Compound  System  Theory  Remark  Transition level below conduction band (+1/0) [eV]  Transition level below conduction band (0/-1) [eV]  Transition level above valence band (+1/0) [eV]  Transition level above valence band (0/-1) [eV]
nitrogen-on-oxygen substitutional defect in InGaZnO4 (amorphous, 270 K/ps cooling)  at an O site originally bonded to Ga at 1.87 Å, Zn at 2.03 Å, Zn at 2.05 Å, In at 2.26 Å  HSE  a learned potential made the glass; not checked against measurements, and a related check on crystals missed; a single hole may be bound too weakly; one site in one model  0.58  1.62  1.94  0.90